Simulation summary

We ran PBEsol+DMFT on TaFePtPd intermetallic in No. 119 (under biaxial strain of +2% in the (001) plane, other dimensions fixed) and found that its maximum PM-phase persistent d-shell moment is 2.044 Bohr magnetons and its maximum instantaneous local moment of a d shell is 2.443 Bohr magnetons.
When In₂Sc₂Zr intermetallic in No. 139 is calculated with TM, the volume per atom is 22.9 Å3/atom.
We ran r2SCAN meta-GGA on TaW2MoP4 in Pmm2 and found that its density of states within about 0.2 eV of the Fermi energy is 0.429 states/eV per atom.
When Sc2HfInC in P4/mmm is calculated with HSE06 hybrid DFT, the heat of formation is -0.75 eV per atom.
When ScPb₂TaO₆ (scandium lead tantalum oxide) in No. 38 is calculated with PET-OMAD-S (machine-learned potential), the GH is 50.02 GPa, the E_VRH is 131.4 GPa, the polycrystalline Poisson's ratio ν (Hill average) is 0.314, the polycrystalline longitudinal elastic wave velocity vl is 4.525 km s⁻¹, the shear sound speed (polycrystalline) is 2.358 km s⁻¹ and the Debye temperature ΘD from the average sound velocity is 329.2 K.
When ZrTi2Pd3Zn6 in Imm2 is calculated with TM, the density of states within about 0.4 eV of the Fermi energy is 0.469 states/eV per atom.
We ran PET-MAD-S 1.6 (machine-learned potential) on LaCuSn intermetallic in No. 186 (with the lattice vectors of LaAuSn) and found that its lowest Γ-point phonon frequency excluding acoustic modes (imaginary reported as negative) is 31.61 cm-1.
We ran DFT-LDA on BaMg₂Ge₂ (barium magnesium germanide) in No. 69 and found that its density of states within about 0.4 eV of the Fermi energy is 0.346 states/eV per atom.
We ran r2SCAN meta-GGA on In₄GaAs₂P₃ in No. 160 (remark: without LO-TO splitting) and found that its top zone-centre optical mode is 356 cm-1.
We ran OFR2 on RuPb₂ intermetallic in No. 140 (at p = 1.5 GPa) and found that its density of states within about 0.2 eV of the Fermi energy is 0.838 states/eV per atom.
We ran r2SCAN meta-GGA on BaSrAuGa intermetallic in No. 160 and found that its basal-plane ρe-ph at 300 K is 64.94 μΩ-cm, its ρc (phonon-limited, 300 K) is 92.75 μΩ-cm, its e-ph coupling constant is 0.302 and its electron mean free path at 300 K is 6.514 nm.
We ran rev-vdW-DF2 on strontium hexafluorogermanate in No. 225 ((111) plane strained biaxially by +2.4%) and found that its calculated energy band gap is 5.75 eV.